First-principles data

crystal & space group & case & method & remark & result \\
\hline
α-Al2O3 & R-3c & Ga on Al's site next to Mg on Al's site & HSE06 & - & transition level above valence band (+2/+1) 0.18 eV; transition level below conduction band (+2/+1) 7.92 eV; transition level above valence band (+1/0) 0.28 eV; transition level below conduction band (+1/0) 7.83 eV; transition level above valence band (0/-1) 0.71 eV; transition level below conduction band (0/-1) 7.40 eV \\
orthorhombic Zr$_{3}$O$_{3}$N$_{2}$ & No. 63 & S at the N position (S$_{N}$) & DD-RSH-CAM & - & transition level above valence band (+1/-1) 4.19 eV; transition level below conduction band (+1/-1) 0.62 eV; transition level above valence band (-1/-3) 4.24 eV; transition level below conduction band (-1/-3) 0.57 eV \\
CuAu-I ordered InGaAs2 & P-4m2 & S on As's site next to interstitial H, an ordered alloy & HSE06 & - & transition level above valence band (+2/0) 0.27 eV; transition level below conduction band (+2/0) 0.35 eV \\
monoclinic Li$_{2}$SnSe$_{3}$ (lithium tin selenide) & No. 9 & Se self-interstitial (Se$_{i}$) & r2SCAN+rVV10 with HSE06 band edges & - & transition level above valence band (+2/+1) 0.55 eV; transition level below conduction band (+2/+1) 1.66 eV; transition level above valence band (+1/0) 0.78 eV; transition level below conduction band (+1/0) 1.43 eV; transition level above valence band (0/-2) 2.13 eV; transition level below conduction band (0/-2) 0.07 eV \\
orthorhombic CuBSe$_{2}$ & No. 33 & Cu self-interstitial (Cu$_{i}$) & HSE06 & - & transition level above valence band (+1/0) 1.82 eV; transition level below conduction band (+1/0) 0.79 eV \\
Ag10Si3S11 & P-1 & Al on Si's site, site 2i at 0.19 0.18 0.06 & r2SCAN with HSE06 band edges & - & transition level above valence band (0/-1) 0.16 eV; transition level below conduction band (0/-1) 1.85 eV \\
tetragonal BaCaTe$_{4}$ (barium calcium telluride) & No. 125 & As at the Te position (As$_{Te}$) & HSE06 & - & transition level above valence band (0/-1) 0.03 eV; transition level below conduction band (0/-1) 0.82 eV \\
tetragonal Ag$_{2}$InGaSe$_{4}$ (silver indium gallium selenide) & No. 82 & missing Se atom (V$_{Se}$) & HSE06 & - & transition level above valence band (+2/0) 0.53 eV; transition level below conduction band (+2/0) 0.65 eV \\
BaZn2O3 & Immm & K on Ba's site & HSE06 & further charges may be stable & transition level above valence band (0/-1) 0.03 eV; transition level below conduction band (0/-1) 3.13 eV \\
cubic ZnS & - & vacancy-Cl pair (V$_{Zn}$–Cl$_{S}$) & HSE06 & the host may rearrange around Cl_S–v_Zn(+1) & transition level above valence band (+1/-1) 0.60 eV; transition level below conduction band (+1/-1) 2.77 eV \\
rhombohedral CaSi(BO$_{3}$)$_{2}$ & No. 148 & Ge at the B position (Ge$_{B}$) & DD-RSH-CAM & - & transition level above valence band (+1/-1) 6.69 eV; transition level below conduction band (+1/-1) 3.57 eV \\
tetragonal ZnGa$_{2}$S$_{4}$ (zinc gallium sulfide) & No. 111 & S self-interstitial (S$_{i}$) & HSE06 & further charges may be stable & transition level above valence band (+2/0) 0.77 eV; transition level below conduction band (+2/0) 2.41 eV \\
orthorhombic Y$_{4}$N$_{2}$S$_{3}$ & No. 58 & P at the S position (P$_{S}$), 4g (0.3, 0.8, 0) & r2SCAN with HSE06 band edges & - & transition level above valence band (+3/-1) 1.00 eV; transition level below conduction band (+3/-1) 1.13 eV \\
orthorhombic YBiO$_{3}$ (yttrium bismuth oxide) & No. 62 & missing O atom (V$_{O}$), 8d site (0.18, 0.57, 0.66) & r2SCAN with HSE06 band edges & further charges may be stable & transition level above valence band (+2/0) 2.01 eV; transition level below conduction band (+2/0) 1.93 eV \\
orthorhombic Si$_{2}$(CN$_{2}$)N$_{2}$ & No. 41 & S at the N position (S$_{N}$), 8b site (0.03, 0.09, 0.06) & r2SCAN with HSE06 band edges & - & transition level above valence band (+1/0) 2.62 eV; transition level below conduction band (+1/0) 3.15 eV; transition level above valence band (0/-1) 3.70 eV; transition level below conduction band (0/-1) 2.07 eV \\
Cd2Ge2As3P & C2 & In on Cd's site & HSE06 & - & transition level above valence band (+1/0) 0.82 eV; transition level below conduction band (+1/0) 0.00 eV \\